DFT results

Au$_{8}$Zn$_{3}$Ga$_{2}$ [Cmmm] by DFT-r2SCAN -> resistivity times mean free path along worst axis 12.4 ×10⁻¹⁶ Ω m²
Nb$_{2}$WCr [P4/mmm] by DFT-r2SCAN -> resistivity times mean free path along worst axis 8.05 ×10⁻¹⁶ Ω m²
Y2RhPt5 [Pbam] by DFT-r2SCAN -> resistivity times mean free path along worst axis 12.3 ×10⁻¹⁶ Ω m²
RuIr$_{3}$Cu$_{2}$B$_{3}$ [Amm2] by DFT-r2SCAN -> resistivity times mean free path along worst axis 45.3 ×10⁻¹⁶ Ω m², spin polarisation of current 5 %